When Ca2Tl2O5 (Cmc21) is calculated with r2SCAN, the electrons per atom (filled shells, Tl 6s) is 0.9, the band centre from the valence band top (filled shells, Tl 6s) is -5.17 eV, the electrons per atom (filled shells, Tl 6p) is 0.8, the band centre from the valence band top (filled shells, Tl 6p) is -2.79 eV, the electrons per atom (filled shells, O 2p) is 5.1 and the band centre from the valence band top (filled shells, O 2p) is -1.71 eV. When TcCs2ICl5 (I4mm) is calculated with r2SCAN + SOC, the magnetic anisotropy constant is -0.62 MJ/m³ and the magnetic anisotropy energy is -1.1 meV per magnetic atom. When Sc2Te3 (scandium sesquitelluride) (R-3c) is calculated with r2SCAN+rVV10 shifted to the HSE06 gap, the refractive index at long wavelengths is 3.32, the electronic permittivity is 11.1, the refractive index at 589 nm is 4.03, the birefringence at long wavelengths is 0.124, the birefringence at 589 nm is 0.416 and the onset of direct absorption at 1 per μm is 1.19 eV. When Cu2Ti3Hf (P4mm) is calculated with r2SCAN, the absorption of a small sphere in water (400 to 700 nm) is 15 μm²/μm³ and the absorption of a small sphere in water (700 to 1350 nm) is 4.2 μm²/μm³. We ran r2SCAN on SnInNi2Ba (P4/nmm) and found that its interband ε2 (3 eV) is 7.8 and its interband ε2 (5 eV) is 6.1. When Ga4Rh3Ni (Fmmm) is calculated with r2SCAN, the mean Bader charge (Ni) is -0.19 e, the mean Bader charge (Rh) is -0.72 e and the mean Bader charge (Ga) is 0.59 e. We ran r2SCAN on CdHg3Ca4 (R-3m) and found that its mean Bader charge (Ca) is 1.35 e, its mean Bader charge (Hg) is -1.44 e and its mean Bader charge (Cd) is -1.09 e. We ran r2SCAN on Pt6Sc2B (R-3m) and found that its quadrupole coupling size (B) is 0.263 MHz and its highest NQR line (B) is 0.132 MHz. When WV2RbO8 (C2/m) is calculated with r2SCAN+U, the field gradient Vzz (Rb) is -1.70 ×10²¹ V/m², the field gradient's asymmetry (Rb) is 0.39, the quadrupole coupling size (Rb) is 5.48 MHz, the highest NQR line (Rb) is 2.81 MHz, the field gradient Vzz (V) is -1.71 ×10²¹ V/m² and the field gradient's asymmetry (V) is 0.84. When Mg6IrPt5 (P2/m) is calculated with r2SCAN, the interband ε2 (3 eV) is 9.0 and the interband ε2 (5 eV) is 5.2. We ran r2SCAN on Ti2Sc (Cmcm) and found that its bulk modulus is 82 GPa. When the 121Sb Mössbauer parameters of CuBa2Sb2 (C2/m) is calculated with r2SCAN+rVV10, the mean isomer shift against InSb is 1.06 mm/s. We ran r2SCAN on Au3Pt2Ca8 (Cmmm) and found that its absorption of a small sphere in water (400 to 700 nm) is 45 μm²/μm³ and its absorption of a small sphere in water (700 to 1350 nm) is 5.4 μm²/μm³. We ran r2SCAN on CoHfBC (P4/nmm) and found that its quadrupole coupling size (Co) is 41.8 MHz, its highest NQR line (Co) is 8.95 MHz, its field gradient Vzz (B) is -0.91 ×10²¹ V/m², its field gradient's asymmetry (B) is 0.00, its quadrupole coupling size (B) is 0.890 MHz and its highest NQR line (B) is 0.445 MHz. When CaNi12P6 (R-3m) is calculated with r2SCAN, the colour CIELAB (L*) is 72, the colour CIELAB (a*) is 3, the colour CIELAB (b*) is 2 and the colour CIELAB (C*) is 3. When Ag6Si2O7 (P2/c) is measured, the density is 6.58 g/cm³ (monoclinic, single crystal). We ran r2SCAN on Ag6Si2O7 (silver disilicate) (P2/c) and found that its shear modulus is 17.8 GPa, its Young's modulus is 49.9 GPa, its Poisson ratio is 0.40, its density is 6.72 g/cm³, its hydrostatic bulk modulus is 81.6 GPa and its universal anisotropy index is 0.94. We ran r2SCAN on Ga3CoTi4 (Pmm2) and found that its mean Bader charge (Ti) is 1.18 e, its mean Bader charge (Co) is -1.31 e and its mean Bader charge (Ga) is -1.14 e. We ran r2SCAN on Fe2MnAl (F-43m) (remark: metallic, and in good metals electrons carry most of the heat) and found that its bulk over shear modulus is 2.25, its longitudinal sound speed is 6.16 km/s, its transverse sound speed is 3.26 km/s, its mean sound speed is 3.64 km/s, its Debye temperature is 466 K and its minimum lattice thermal conductivity is 1.3 W/(m K). We ran r2SCAN+rVV10 on C13H16N4OS (P-1) and found that its hole mass (at 16° from [1−10]) is 20 m_e and its hole mass (at 18° from [110]) is 39 m_e. When CoLi2Rb2O4 (P-1) is calculated with HSE06, the computed least direct gap is 3.25 eV. We ran r2SCAN+rVV10 on Sn2TeS6 (P-31m) and found that its electron density of states mass is 1.7 m_e, its effective density of conduction states at 300 K is 5.4e+19 per cm³, its distance to the next conduction band is 0.00 eV, its hole mass is 1.2 m_e, its hole density of states mass is 1.6 m_e and its effective density of valence states at 300 K is 5.2e+19 per cm³. When AuZrMg (P-62m) is calculated with r2SCAN, the resistivity times mean free path along worst axis is 28.6 ×10⁻¹⁶ Ω m². We ran r2SCAN on Ta7Fe6 (R-3m) and found that its mean Bader basin volume (Ta) is 16.1 Å³ and its mean Bader basin volume (Fe) is 13.3 Å³. We ran r2SCAN+rVV10 on CdCs3Br6 (Cmc21) and found that its mean Bader basin volume (Cs) is 40.5 Å³, its mean Bader basin volume (Cd) is 19.1 Å³ and its mean Bader basin volume (Br) is 42.4 Å³.